Simulation summary

According to r2SCAN+rVV10, a neutral vacant Ti site (site 2 of 3) in orthorhombic Ti5Te (Cmmm, No. 65) (in the titanium-rich limit, using a cell of 36 atoms) has an E_f of 1.99 eV.
According to DFT-HSE06, a neutral vacant Ta site (site 3 of 3) in monoclinic Ta6Nb2CN3 (P2/m, No. 10) (24-site supercell, all Δμ = 0 relative to the elemental phases) (remark: doubtful: it includes the strain energy of another functional's geometry) has an E_f of 2.86 eV.
According to DFT-HSE06, a neutral Ga-on-In antisite in InGa2Al5N8 (P3m1) (64-atom cell, from the pure elements) (remark: doubtful: it includes the strain energy of another functional's geometry) has an E_f of -2.02 eV.
According to r2SCAN+SOC, a neutral vacant Rh site in orthorhombic Rh2Cd5 (Pbam, No. 55) (in the rhodium-rich limit, using a cell of 28 atoms) (remark: doubtful: it includes the strain energy of another functional's geometry) has an E_f of 0.96 eV.
At the DFT-HSE06 level, a neutral Pd-on-vanadium antisite defect in tetragonal VPd2NiGe2 (P-4m2, No. 115) (24-site supercell, all Δμ = 0 relative to the elemental phases) (remark: doubtful: it includes the strain energy of another functional's geometry) shows an E_f of -1.03 eV.
At the PET-OMat-S (machine-learned potential) level, a neutral Ti-on-Ge antisite defect in hexagonal TiPdGe (P-6m2, No. 187) (36-site supercell, all Δμ = 0 relative to the elemental phases) shows an E_f of 1.56 eV.
At the DFT (LDA) level, a neutral N vacancy (1-fold site) in PbN2S2 (P212121) (40-atom cell, from the pure elements) (remark: doubtful: it includes the strain energy of another functional's geometry) shows an E_f of 0.72 eV.
At the PET-OMat-S (machine-learned potential) level, a neutral Si vacancy (site 3 of 5) in Zr2Ti6Si7Ge (Cm) (32-atom cell, from the pure elements) shows an E_f of 2.36 eV.
At the DFT-r2SCAN level, a neutral O vacancy (6-fold site) in Sr2NiTaO6 (I4/m) (40-atom cell, from the pure elements) shows an E_f of 2.30 eV.
At the r2SCAN+SOC level, a neutral vacant Al site (5-fold site) in tetragonal Sr2Ag4ZnAl3 (P-4m2, No. 115) (40-site supercell, all Δμ = 0 relative to the elemental phases) (remark: doubtful: it includes the strain energy of another functional's geometry) shows an E_f of 0.70 eV.
According to DFT-r2SCAN, a neutral In-on-K antisite defect in monoclinic K2NaInAs2 (C2/c, No. 15) (24-site supercell, all Δμ = 0 relative to the elemental phases) has an E_f of 1.51 eV.
At the r2SCAN+D3(BJ)-ATM level, a neutral As-on-Al antisite defect (site 2 of 7) in monoclinic Al7P4As3 (Cm, No. 8) (42-site supercell, all Δμ = 0 relative to the elemental phases) (remark: doubtful: it includes the strain energy of another functional's geometry) shows an E_f of 2.94 eV.